DFT results

r²SCAN run on amorphous In-Ga-Zn-O (In:Ga:Zn = 4:1:1), In atom (neighbours O at 2.03, 2.09, 2.10, 2.17 and 2.22 Å; nearest metal In at 3.14 Å; 2.25 Å from the defect) at an O vacancy with one H 2.9 Å away (charge 0; as H on metal; the missing O was bonded to 3 In and 1 Zn; the metals nearest to the vacant site are In at 2.1 Å, In at 2.2 Å, Zn at 2.3 Å, In at 2.3 Å and In at 3.6 Å) (remark: not checked against measurements; a learned potential made the glass; it may ionize in a larger cell; this method's Ga and In couplings were 30 to 70% too small in two measured radicals; the isotropic part lacks core polarization; this form is never the stable one in HSE06) finished: isotropic ¹¹⁵In hyperfine coupling = 270 MHz, principal ¹¹⁵In hyperfine value (smallest in size) = 257 MHz, principal ¹¹⁵In hyperfine value (middle in size) = 259 MHz, principal ¹¹⁵In hyperfine value (largest in size) = 293 MHz
HSE06 on r2SCAN geometries run on amorphous InGaZnO4 of low density (4.75 g/cm³), In atom (neighbours O at 2.09, 2.11, 2.14, 2.14 and 2.29 Å; nearest metal Ga at 3.08 Å; 3.05 Å from the defect) at an O vacancy with two H 3.0 Å away (charge +1; as H2; the missing O was bonded to 1 Ga and 2 Zn; the metals nearest to the vacant site are Ga at 1.8 Å, Zn at 2.6 Å, Zn at 2.8 Å, In at 3.1 Å and Ga at 3.7 Å) (remark: not checked against measurements; a learned potential made the glass; the structure isn't a minimum in HSE06; this method's Ga and In couplings were 30 to 70% too small in two measured radicals; the isotropic part lacks core polarization; this form is never the stable one in HSE06) finished: isotropic ¹¹⁵In hyperfine coupling = -17.0 MHz, principal ¹¹⁵In hyperfine value (smallest in size) = -13.8 MHz, principal ¹¹⁵In hyperfine value (middle in size) = -17.8 MHz, principal ¹¹⁵In hyperfine value (largest in size) = -19.3 MHz
HSE06 on r2SCAN geometries run on amorphous In-Ga oxide (In:Ga = 3:1), In atom (neighbours O at 2.03, 2.09, 2.13 and 2.24 Å; nearest metal In at 2.90 Å; 2.02 Å from the defect) at an O vacancy with one H 3.4 Å away (charge 0; as H on metal; the missing O was bonded to 2 In and 1 Ga; the metals nearest to the vacant site are In at 2.0 Å, In at 2.1 Å, In at 3.4 Å, In at 3.5 Å and In at 3.7 Å) (remark: not checked against measurements; a learned potential made the glass; this method's Ga and In couplings were 30 to 70% too small in two measured radicals; the isotropic part lacks core polarization; this form is never the stable one in HSE06) finished: isotropic ¹¹⁵In hyperfine coupling = 1489 MHz, principal ¹¹⁵In hyperfine value (smallest in size) = 1419 MHz, principal ¹¹⁵In hyperfine value (middle in size) = 1424 MHz, principal ¹¹⁵In hyperfine value (largest in size) = 1623 MHz
HSE06 on r2SCAN geometries run on indium zinc oxide (amorphous, 5 In per 1 Zn), In atom (neighbours O at 2.12, 2.18, 2.19, 2.26, 2.31 and 2.46 Å; nearest metal In at 3.40 Å; 4.68 Å from the defect) at an O vacancy with one H 2.6 Å away (charge 0; as H on metal; the missing O was bonded to 3 In; the metals nearest to the vacant site are In at 2.0 Å, In at 2.1 Å, In at 2.3 Å, Zn at 3.3 Å and Zn at 3.3 Å) (remark: not checked against measurements; a learned potential made the glass; it may ionize in a larger cell; this method's Ga and In couplings were 30 to 70% too small in two measured radicals; the isotropic part lacks core polarization; this form is never the stable one in HSE06) finished: isotropic ¹¹⁵In hyperfine coupling = 94.0 MHz, principal ¹¹⁵In hyperfine value (smallest in size) = 93.0 MHz, principal ¹¹⁵In hyperfine value (middle in size) = 93.0 MHz, principal ¹¹⁵In hyperfine value (largest in size) = 97.0 MHz
LAK on r2SCAN geometries run on amorphous In-Zn oxide (In:Zn = 1:1), In atom (neighbours O at 2.12, 2.15, 2.16, 2.18 and 2.23 Å; nearest metal Zn at 3.01 Å; 4.53 Å from the defect) at an O vacancy holding one H (charge 0; as H on metal; the missing O was bonded to 1 In and 2 Zn; nearest metals Zn at 1.6 Å, In at 2.1 Å, Zn at 2.3 Å, In at 2.9 Å and Zn at 3.4 Å) (remark: not checked against measurements; a learned potential made the glass; the isotropic part lacks core polarization; this form is never the stable one in HSE06) finished: isotropic ¹¹⁵In hyperfine coupling = 71.1 MHz, principal ¹¹⁵In hyperfine value (smallest in size) = 65.7 MHz, principal ¹¹⁵In hyperfine value (middle in size) = 66.2 MHz, principal ¹¹⁵In hyperfine value (largest in size) = 81.4 MHz
r²SCAN run on amorphous In-Ga-Zn oxide (In:Ga:Zn = 2:3:1), In atom (neighbours O at 2.05, 2.10, 2.14, 2.40 and 2.49 Å; nearest metal Ga at 3.15 Å; 2.13 Å from the defect) at an O vacancy holding one H (charge 0; as H on metal; the missing O was bonded to 2 In and 2 Ga; nearest metals Ga at 2.0 Å, In at 2.1 Å, Ga at 2.2 Å, In at 2.2 Å and Zn at 3.4 Å) (remark: not checked against measurements; a learned potential made the glass; it may ionize in a larger cell; this method's Ga and In couplings were 30 to 70% too small in two measured radicals; the isotropic part lacks core polarization; this form is never the stable one in HSE06) finished: isotropic ¹¹⁵In hyperfine coupling = 755 MHz, principal ¹¹⁵In hyperfine value (smallest in size) = 742 MHz, principal ¹¹⁵In hyperfine value (middle in size) = 744 MHz, principal ¹¹⁵In hyperfine value (largest in size) = 778 MHz